crystal	case	method	remark	ω_harm [1/cm]	harmonic frequency ω of the deuterated analog (D for H) [1/cm]
α-cristobalite SiO2(101) surface with 4.9 single silanol groups per nm²	band of the O-H stretch of hydrogen-bonded OH bonded to Hf and Si (one mode per cell) at the reacting site before the step O-HfCl3* + H2 → O-HfHCl2* + HCl (earlier: HfCl4 binds at O-H and loses Cl as HCl), 1.6 nm² supercell	r²SCAN+rVV10	such values missed their lab check in r2SCAN+rVV10	3537	2576